Calculated properties

- GaAl2PSb2 [#44]: MS-PBEl electron effective mass 0.19 mₑ
- C3NH5Br [#2], two-dimensional structure, 1-layer-thick film: r2SCAN+D3(BJ) (remark: doubtful) electron effective mass 2.25 mₑ
- PbBi2Po4 [#166], two-dimensional structure, 2 layers thick: rVV10 (remark: doubtful: the gap is so narrow that the bands may be inverted) electron effective mass 0.04 mₑ
- Mg3SeTe2 [#9]: WC electron effective mass 0.17 mₑ
- SrCaZnP2 [Cmc21]: PBEsol electron effective mass 0.32 mₑ
- AlSiO3 [P-31m]: LAK electron effective mass 1.11 mₑ
- CsGaO2 [#12]: rMS-RPBEl electron effective mass 0.29 mₑ
- ordered Al2Se1.5S1.5 [#8]: HSE06+D3(BJ) electron effective mass 0.49 mₑ
- BiSbSTe2 [#8]: rev-vdW-DF2 electron effective mass 0.18 mₑ
- Ba4H4Se4I3Br [Cm]: MS-PBEl (remark: doubtful) electron effective mass 0.77 mₑ
- SnHg3S4 [#121]: r2SCAN+SOC electron effective mass 0.31 mₑ
- InGa3V4O16 [C2]: PBEsol electron effective mass 1.73 mₑ
- Zr2TiSnO8 [C222]: v2-sregTM electron effective mass 3.27 mₑ
- SrI2 [R-3m], sheet, 1 layer: HISS electron effective mass 0.56 mₑ
- Hf3Zr2S5Se5 [#8]: r2SCAN+D3(BJ) (remark: doubtful) electron effective mass 0.56 mₑ
- ordered Cd0.8Zn0.2S [#160]: r2SCAN electron effective mass 0.16 mₑ
- In2CdGeSe4 [#121]: r2SCAN (remark: doubtful: the gap is so narrow that the bands may be inverted) electron effective mass 0.45 mₑ
- BiSbSeTe2 [#166]: r2SCAN+D4 electron effective mass 0.10 mₑ
- Li2AgVS3Se [#8]: TASK electron effective mass 3.29 mₑ
- perovskite RbCaH3: HSE06 electron effective mass 0.48 mₑ
- InGeTe3 [P-31m], sheet, 4 layers: r2SCAN+D3(BJ) (remark: doubtful) electron effective mass 0.46 mₑ
- ordered RaI0.5Br3.5 [#1]: PBEsol electron effective mass 0.87 mₑ
- Cs6K4AgAuBi4 [#12]: r2SCAN electron effective mass 0.17 mₑ
- Ta2Cr2O11 [#166], two-dimensional structure, 2 layers thick: rVV10 electron effective mass 0.81 mₑ